{"compound": "ordered Ta0.25Nb0.75", "space_group": "Fm-3m, #225", "system": "neutral H interstitial defect, 32 atoms/cell", "method": "DFT-r2SCAN", "near-Fermi-level density of states (DOS, window half-width ≈ 0.4 eV) [states/eV per atom]": 1.245}
{"compound": "WMo3N4", "space_group": "P-3m1", "system": "Nb substituting for W, 1 in 4", "method": "RPBE", "near-Fermi-level density of states (DOS, window half-width ≈ 0.4 eV) [states/eV per atom]": 0.414}
{"compound": "TaSiC2", "space_group": "P3m1, #156", "system": "P substitutional on C (next to 3 Si and 1 Ta), doped with 12.5% phosphorus", "method": "DFT-PBEsol", "remark": "doubtful: the average over energy may be far from the value at the Fermi level itself, and can even change the other way", "near-Fermi-level density of states (DOS, window half-width ≈ 0.4 eV) [states/eV per atom]": 0.289}
{"compound": "Ta3Ti2C5", "space_group": "C2/m, #12", "method": "optB88-vdW", "near-Fermi-level density of states (DOS, window half-width ≈ 0.4 eV) [states/eV per atom]": 0.301}
{"compound": "Nb3CN2", "space_group": "I4/mmm, #139", "system": "Ta substitutional on Nb (next to 1 C and 5 N), doped with 16.7% tantalum", "method": "DFT (LDA)", "remark": "doubtful", "near-Fermi-level density of states (DOS, window half-width ≈ 0.4 eV) [states/eV per atom]": 0.463}
{"compound": "SnSi2Ge3", "space_group": "P3m1", "method": "optB88-vdW", "near-Fermi-level density of states (DOS, window half-width ≈ 0.4 eV) [states/eV per atom]": 0.086}
{"compound": "V2AlO4", "space_group": "I4_1/amd, #141", "system": "Fe substitutional on vanadium, on 1 of 8 sublattice sites", "method": "DFT-PBE", "near-Fermi-level density of states (DOS, window half-width ≈ 0.4 eV) [states/eV per atom]": 0.397, "spin polarisation in the vicinity of the Fermi level [%]": -15.64, "net magnetic moment of the simulation cell (spin only) [μB]": 1.25, "maximum site-projected spin moment [μB]": 3.254}
{"compound": "Si4GeC3", "space_group": "P-43m, #215", "system": "P substitutional on Ge, on 1 of 4 sublattice sites", "method": "DFT-PBE", "near-Fermi-level density of states (DOS, window half-width ≈ 0.4 eV) [states/eV per atom]": 0.048}
{"compound": "KIn3", "space_group": "Fm-3m, #225", "method": "TPSS", "remark": "doubtful", "near-Fermi-level density of states (DOS, window half-width ≈ 0.4 eV) [states/eV per atom]": 0.338}
{"compound": "α-SnO", "space_group": "P4/nmm", "system": "N substituting for O, 1 in 16", "method": "r²SCAN+D3(BJ)", "near-Fermi-level density of states (DOS, window half-width ≈ 0.4 eV) [states/eV per atom]": 0.083}
{"compound": "KLaAl8", "space_group": "C2/m, #12", "method": "DFT-PBEsol", "near-Fermi-level density of states (DOS, window half-width ≈ 0.4 eV) [states/eV per atom]": 0.341}
{"compound": "TiTaMo4", "space_group": "Amm2, #38", "system": "neutral Mo vacancy (next to 4 Mo, 2 Ta and 2 Ti), 36 atoms/cell", "method": "DFT-PBE", "near-Fermi-level density of states (DOS, window half-width ≈ 0.4 eV) [states/eV per atom]": 0.783}
{"compound": "MoGeSi", "space_group": "I4mm", "method": "DFT-PBEsol", "near-Fermi-level density of states (DOS, window half-width ≈ 0.4 eV) [states/eV per atom]": 0.179}
{"compound": "PtSeTe", "space_group": "P3m1", "system": "neutral Pt-on-Te antisite, 27-atom cell", "method": "DFT-PBEsol", "near-Fermi-level density of states (DOS, window half-width ≈ 0.4 eV) [states/eV per atom]": 0.339}
{"compound": "PtNiSi2", "space_group": "P4mm, #99", "system": "Au substitutional on Pt, doped with 25% gold", "method": "DFT (LDA)", "near-Fermi-level density of states (DOS, window half-width ≈ 0.4 eV) [states/eV per atom]": 0.331}
{"compound": "TiTaC2", "space_group": "R-3m, #166", "system": "neutral Ti-on-Ta antisite, 28 atoms/cell", "method": "DFT-PBE", "near-Fermi-level density of states (DOS, window half-width ≈ 0.4 eV) [states/eV per atom]": 0.280}
{"compound": "Si3C", "space_group": "P-4m2, #115", "system": "with +1.2% equibiaxial strain applied parallel to (001)", "method": "GFN1-xTB (tight binding)", "near-Fermi-level density of states (DOS, window half-width ≈ 0.4 eV) [states/eV per atom]": 0.194}
{"compound": "VPtSi", "space_group": "F-43m, #216", "method": "DFT-PBE", "near-Fermi-level density of states (DOS, window half-width ≈ 0.4 eV) [states/eV per atom]": 0.793, "spin polarisation in the vicinity of the Fermi level [%]": 85.29, "maximum site-projected spin moment [μB]": 0.960}
{"compound": "ScTe", "space_group": "P6_3/mmc, #194", "system": "Y substitutional on Sc, doped with 6.25% yttrium", "method": "DFT-r2SCAN", "near-Fermi-level density of states (DOS, window half-width ≈ 0.4 eV) [states/eV per atom]": 0.617}
{"compound": "InBNSb", "space_group": "R3m", "system": "C substituting for N, 1 in 7", "method": "DFT-r2SCAN", "near-Fermi-level density of states (DOS, window half-width ≈ 0.4 eV) [states/eV per atom]": 0.110}
{"compound": "CuAl2O4", "space_group": "Fd-3m", "method": "DFT-PBE", "remark": "doubtful", "near-Fermi-level density of states (DOS, window half-width ≈ 0.4 eV) [states/eV per atom]": 0.451, "spin polarisation in the vicinity of the Fermi level [%]": -79.25}
{"compound": "Re36SeN11", "space_group": "R32, #155", "method": "WC", "near-Fermi-level density of states (DOS, window half-width ≈ 0.4 eV) [states/eV per atom]": 0.431}
{"compound": "ordered PdSi0.5Ge0.5", "space_group": "Pmc2_1, #26", "system": "Al substitutional on Si, on 1 of 8 sublattice sites", "method": "DFT-PBEsol", "near-Fermi-level density of states (DOS, window half-width ≈ 0.4 eV) [states/eV per atom]": 0.263}
{"compound": "ordered TiTa0.5Nb0.5Co6", "space_group": "I4/mmm, #139", "method": "DFT-PBEsol", "near-Fermi-level density of states (DOS, window half-width ≈ 0.4 eV) [states/eV per atom]": 1.201, "ΔH_mix relative to TiTaCo6 (P4/mmm) and TiNbCo6 (P4/mmm) [meV per atom]": 0.083}